{"formula": "Ga1 S6 Y3", "sg": "Cmc21", "xc": "DFT-r2SCAN", "Pugh ratio (K/G)": 2.13, "longitudinal acoustic velocity [km/s]": 5.43, "vt [km/s]": 2.92, "mean sound speed [km/s]": 3.26, "TD [K]": 341, "minimum phonon thermal conductivity [W/(m K)]": 0.78}
{"formula": "Au1 Mg1 Zn1", "sg": "Cmcm", "xc": "DFT-r2SCAN", "remark": "metallic, and in good metals electrons carry most of the heat", "Pugh ratio (K/G)": 2.56, "longitudinal acoustic velocity [km/s]": 3.78, "vt [km/s]": 1.92, "mean sound speed [km/s]": 2.15, "TD [K]": 246, "minimum phonon thermal conductivity [W/(m K)]": 0.63}
{"formula": "O1 Zr4", "sg": "R-3", "xc": "DFT-r2SCAN", "remark": "metallic, and in good metals electrons carry most of the heat", "Pugh ratio (K/G)": 2.11, "longitudinal acoustic velocity [km/s]": 5.61, "vt [km/s]": 3.02, "mean sound speed [km/s]": 3.37, "TD [K]": 376, "minimum phonon thermal conductivity [W/(m K)]": 0.91}
{"formula": "La2 O3", "sg": "R-3c", "xc": "DFT-r2SCAN", "Pugh ratio (K/G)": 2.55, "longitudinal acoustic velocity [km/s]": 5.13, "vt [km/s]": 2.60, "mean sound speed [km/s]": 2.92, "TD [K]": 334, "minimum phonon thermal conductivity [W/(m K)]": 0.85, "measured": "La2 O3 (P-3m1): Debye temperature 433 K"}
{"formula": "HfZr2Sb2", "sg": "P4/mbm", "xc": "DFT-r2SCAN", "remark": "metallic, and in good metals electrons carry most of the heat", "Pugh ratio (K/G)": 2.28, "longitudinal acoustic velocity [km/s]": 4.52, "vt [km/s]": 2.37, "mean sound speed [km/s]": 2.65, "TD [K]": 280, "minimum phonon thermal conductivity [W/(m K)]": 0.65}
{"formula": "Ca1 Zn12", "sg": "I4/mmm", "xc": "DFT-r2SCAN", "remark": "metallic, and in good metals electrons carry most of the heat", "Pugh ratio (K/G)": 1.74, "longitudinal acoustic velocity [km/s]": 4.59, "vt [km/s]": 2.62, "mean sound speed [km/s]": 2.91, "TD [K]": 349, "minimum phonon thermal conductivity [W/(m K)]": 0.89}
{"formula": "Bi1 Mg4 Pd5", "sg": "P4/mmm", "xc": "DFT-r2SCAN", "remark": "metallic, and in good metals electrons carry most of the heat", "Pugh ratio (K/G)": 4.88, "longitudinal acoustic velocity [km/s]": 3.99, "vt [km/s]": 1.60, "mean sound speed [km/s]": 1.81, "TD [K]": 211, "minimum phonon thermal conductivity [W/(m K)]": 0.61}
{"formula": "Cl6 Mn1 Pt1", "sg": "C2", "xc": "r2SCAN+U+rVV10", "Pugh ratio (K/G)": 1.93, "longitudinal acoustic velocity [km/s]": 2.84, "vt [km/s]": 1.57, "mean sound speed [km/s]": 1.75, "TD [K]": 181, "minimum phonon thermal conductivity [W/(m K)]": 0.40}
{"formula": "TiPt7Ge2", "sg": "I4/mmm", "xc": "DFT-r2SCAN", "remark": "metallic, and in good metals electrons carry most of the heat", "Pugh ratio (K/G)": 2.96, "longitudinal acoustic velocity [km/s]": 4.39, "vt [km/s]": 2.12, "mean sound speed [km/s]": 2.38, "TD [K]": 281, "minimum phonon thermal conductivity [W/(m K)]": 0.76}
{"formula": "Sn3TeSeS", "sg": "P21/m", "xc": "r2SCAN+rVV10", "Pugh ratio (K/G)": 2.01, "longitudinal acoustic velocity [km/s]": 2.88, "vt [km/s]": 1.57, "mean sound speed [km/s]": 1.75, "TD [K]": 171, "minimum phonon thermal conductivity [W/(m K)]": 0.36}
{"formula": "Mo1 Ni2 P4 W1", "sg": "P-6m2", "xc": "DFT-r2SCAN", "remark": "metallic, and in good metals electrons carry most of the heat", "Pugh ratio (K/G)": 1.69, "longitudinal acoustic velocity [km/s]": 6.70, "vt [km/s]": 3.85, "mean sound speed [km/s]": 4.28, "TD [K]": 536, "minimum phonon thermal conductivity [W/(m K)]": 1.4}
{"formula": "Cl6 Li2 Te1", "sg": "P-31m", "xc": "r2SCAN+rVV10", "Pugh ratio (K/G)": 1.69, "longitudinal acoustic velocity [km/s]": 3.27, "vt [km/s]": 1.88, "mean sound speed [km/s]": 2.09, "TD [K]": 219, "minimum phonon thermal conductivity [W/(m K)]": 0.48}
{"formula": "Fe6 Hf1 Ti5", "sg": "Cmmm", "xc": "DFT-r2SCAN", "remark": "metallic, and in good metals electrons carry most of the heat", "Pugh ratio (K/G)": 1.79, "longitudinal acoustic velocity [km/s]": 6.64, "vt [km/s]": 3.76, "mean sound speed [km/s]": 4.18, "TD [K]": 527, "minimum phonon thermal conductivity [W/(m K)]": 1.4}
{"formula": "Ba1 Ca3 Cu1", "sg": "Pm-3m", "xc": "DFT-r2SCAN", "remark": "metallic, and in good metals electrons carry most of the heat", "Pugh ratio (K/G)": 1.50, "longitudinal acoustic velocity [km/s]": 3.76, "vt [km/s]": 2.23, "mean sound speed [km/s]": 2.47, "TD [K]": 215, "minimum phonon thermal conductivity [W/(m K)]": 0.39}
{"formula": "Ca6Zn2O", "sg": "P21/c", "xc": "DFT-r2SCAN", "remark": "metallic, and in good metals electrons carry most of the heat", "Pugh ratio (K/G)": 2.13, "longitudinal acoustic velocity [km/s]": 4.17, "vt [km/s]": 2.24, "mean sound speed [km/s]": 2.51, "TD [K]": 247, "minimum phonon thermal conductivity [W/(m K)]": 0.53}
{"formula": "C1 O3 Rb2", "sg": "P21/c", "xc": "DFT-r2SCAN", "Pugh ratio (K/G)": 2.13, "longitudinal acoustic velocity [km/s]": 3.25, "vt [km/s]": 1.75, "mean sound speed [km/s]": 1.95, "TD [K]": 222, "minimum phonon thermal conductivity [W/(m K)]": 0.55}
{"formula": "Mn2Rh3Ge", "sg": "P-3m1", "xc": "DFT-r2SCAN", "remark": "metallic, and in good metals electrons carry most of the heat", "Pugh ratio (K/G)": 2.03, "longitudinal acoustic velocity [km/s]": 5.73, "vt [km/s]": 3.13, "mean sound speed [km/s]": 3.49, "TD [K]": 433, "minimum phonon thermal conductivity [W/(m K)]": 1.2}
{"formula": "Co1 Sc2 Zn1", "sg": "Cmcm", "xc": "DFT-r2SCAN", "remark": "metallic, and in good metals electrons carry most of the heat", "Pugh ratio (K/G)": 1.61, "longitudinal acoustic velocity [km/s]": 5.55, "vt [km/s]": 3.24, "mean sound speed [km/s]": 3.59, "TD [K]": 415, "minimum phonon thermal conductivity [W/(m K)]": 1.0}
{"formula": "La2AuGaSe5", "sg": "Cmc21", "xc": "r2SCAN+rVV10", "Pugh ratio (K/G)": 2.71, "longitudinal acoustic velocity [km/s]": 3.49, "vt [km/s]": 1.74, "mean sound speed [km/s]": 1.95, "TD [K]": 198, "minimum phonon thermal conductivity [W/(m K)]": 0.45}
{"formula": "Al3 Hf3 Mn1 Si2", "sg": "P-62m", "xc": "DFT-r2SCAN", "remark": "metallic, and in good metals electrons carry most of the heat", "Pugh ratio (K/G)": 1.49, "longitudinal acoustic velocity [km/s]": 5.59, "vt [km/s]": 3.32, "mean sound speed [km/s]": 3.68, "TD [K]": 432, "minimum phonon thermal conductivity [W/(m K)]": 1.1}
{"formula": "V2O5", "sg": "P21/c", "xc": "r2SCAN+rVV10", "Pugh ratio (K/G)": 1.69, "longitudinal acoustic velocity [km/s]": 3.60, "vt [km/s]": 2.07, "mean sound speed [km/s]": 2.30, "TD [K]": 284, "minimum phonon thermal conductivity [W/(m K)]": 0.74}
{"formula": "Cu1 La1 Ni1 P2", "sg": "I-4m2", "xc": "DFT-r2SCAN", "remark": "metallic, and in good metals electrons carry most of the heat", "Pugh ratio (K/G)": 2.28, "longitudinal acoustic velocity [km/s]": 5.14, "vt [km/s]": 2.70, "mean sound speed [km/s]": 3.02, "TD [K]": 353, "minimum phonon thermal conductivity [W/(m K)]": 0.90}
{"formula": "N2 Ni1 Sr2", "sg": "I4/mmm", "xc": "DFT-r2SCAN", "Pugh ratio (K/G)": 1.89, "longitudinal acoustic velocity [km/s]": 5.24, "vt [km/s]": 2.91, "mean sound speed [km/s]": 3.25, "TD [K]": 368, "minimum phonon thermal conductivity [W/(m K)]": 0.89}
{"formula": "F4 Mn1 V1", "sg": "P21/c", "xc": "r2SCAN+U", "Pugh ratio (K/G)": 3.28, "longitudinal acoustic velocity [km/s]": 5.97, "vt [km/s]": 2.78, "mean sound speed [km/s]": 3.13, "TD [K]": 398, "minimum phonon thermal conductivity [W/(m K)]": 1.2}